First-principles data

Crystal; Symmetry; Case; Theory; Remark; Substitutional energy [eV]
cubic Zn3N2; Ia-3; gallium dopant on a zinc site, 1 out of 24; AM05; doubtful: it includes the strain energy of another functional's geometry; 0.15
cubic Mn2AuS4; Fd-3m; silver dopant on a gold site, 1 out of 4; GGA-PBEsol; -; -0.20
L12 Pt3Sn; -; palladium dopant on a tin site, 1 out of 8; GGA-PBEsol; -; 1.89
tetragonal InGa5Sb6; P-4m2; aluminum dopant on a gallium site (site 3 of 3), 1 out of 10; PET-OMAD-S (machine-learned potential); -; 0.03
rhombohedral SrHgO2; R-3m; bismuth dopant on a mercury site, 1 out of 7; GGA-PBEsol; -; 0.28
TiCrN2; P-3m1; Sn substituting for Cr (site 1 of 2), 1 in 12; HSE; not the ground state; 3.96
MgHg2Zn3Te6; P3m1; In substituting for Hg (site 2 of 2), 1 in 8; optB88-vdW; doubtful: it includes the strain energy of another functional's geometry; -0.02
SrAg2Al5; Immm; Au substituting for Ag, 1 in 8; PET-OMat-S (machine-learned potential); -; -1.05
monoclinic Sn3Si5C3Ge5; Pm; phosphorus dopant on a germanium site (site 1 of 5), 1 out of 10; r²SCAN; -; -0.17
cubic BeTe; F-43m; iron dopant on a beryllium site, 1 out of 16; HSE; doubtful: it includes the strain energy of another functional's geometry; 1.06
cubic YScRhNi; F-43m; zirconium dopant on a scandium site, 1 out of 8; GGA-PBEsol; -; 0.30
orthorhombic ordered Ga0.125Al0.875As; Amm2; cadmium dopant on an aluminum site (site 4 of 4), 1 out of 21; r²SCAN; doubtful; 1.72
NaCl-type SnSe; -; copper dopant on a tin site, 1 out of 16; LAK; doubtful: it includes the strain energy of another functional's geometry; -0.65
La2RuN3; Immm; C substituting for N (next to 2 Ru), 1 in 15; r²SCAN; -; 1.75
trigonal CoAu2Cu3Sn6; P3m1; zinc dopant on a copper site (next to 1 Co, 1 Cu and 6 Sn), 1 out of 9; r²SCAN; -; -0.03
orthorhombic Sr2Ni4Ga3Sn; C222; iron dopant on a nickel site (site 2 of 3), 1 out of 12; HSE; doubtful; 0.44
tetragonal Sc2Rh5AlB2; P4/mbm; phosphorus dopant on a boron site, 1 out of 8; GGA-PBEsol; -; -0.25
monoclinic HfSn3S5Se3; Cm; iodine dopant on a selenium site (site 2 of 3), 1 out of 6; r²SCAN; -; 0.15
cubic Ba2CePtO6; Fm-3m; potassium dopant on a barium site, 1 out of 6; r²SCAN; -; 3.85
orthorhombic ordered Zr0.5Ti0.5MoSi2; Pmm2; tantalum dopant on a zirconium site, 1 out of 4; optB88-vdW; doubtful: it includes the strain energy of another functional's geometry; 0.26
triclinic ordered WSe1.5Te0.5; P1; bismuth dopant on a selenium site (site 5 of 6), 1 out of 12; LAK; doubtful: it includes the strain energy of another functional's geometry; 2.52
cubic Sr4BiTe3; Pm-3m; iodine dopant on a tellurium site, 1 out of 12; GGA-PBEsol; -; -1.08
trigonal SnZrNb2S8; P3m1; aluminum dopant on a tin site, 1 out of 4; PET-MAD-S 1.6 (machine-learned potential); doubtful: it includes the strain energy of another functional's geometry; -1.17
tetragonal Co2Ge; P4/nmm; indium dopant on a germanium site, 1 out of 8; HSE; doubtful; 0.92